Calculated properties

At the RPBE//rev-vdW-DF2 level, adsorbed HCOOH on Ru(0001) with preadsorbed O at 9.8 atoms/nm² (supercell area of 1.02 nm²) (remark: the same calculation in rev-vdW-DF2 missed its lab check on clean surfaces) shows an energy of adsorption (negative = exothermic) of -0.11 eV and a shift in adsorption energy vs. the clean surface (positive if weaker) of 0.07 eV.
According to RPBE//rev-vdW-DF2, H2O adsorbed on PF3-precovered Ir(111) with 2.9 PF3 per nm² (supercell area of 1.03 nm²) (remark: the same calculation in rev-vdW-DF2 missed its lab check on clean surfaces) has an energy of adsorption (negative = exothermic) of -0.09 eV and a shift in adsorption energy vs. the clean surface (positive if weaker) of -0.01 eV.
According to optB88-vdW//rev-vdW-DF2, the CH3CH2OH adsorbate on the Rh(111) slab with a pre-existing adlayer of 1.9 Cp rings/nm² (supercell area of 1.57 nm²) (remark: the same calculation in rev-vdW-DF2 missed its lab check on clean surfaces) has an energy of adsorption (negative = exothermic) of -0.72 eV.